compound	symmetry	method	enthalpy of formation [eV/atom]
NaNiGa2	No. 63	r²SCAN+rVV10	-0.19
W9C4	No. 155	r²SCAN	0.01
pilsenite (Bi4Te3)	R-3m	r²SCAN+D4	0.00
Fe2Ni	No. 164	r²SCAN	0.00
La4Sn3	I-43d	HSE	-0.94
CsAlO2 (cesium aluminate)	No. 64	r²SCAN	-2.75
LiTlS2	No. 122	r²SCAN+rVV10	-0.75
CaCoIr3Sn2Sb10	P1	r²SCAN	-0.40
BaCaCu4O8	No. 65	r²SCAN	-1.42
BaAl2Ge2	No. 139	GGA-PBEsol	-0.44
Lu2Ge2O7 (lutetium pyrogermanate)	No. 12	r²SCANh	-2.83
ScAsSe3	I4/m	r²SCAN+rVV10	-0.97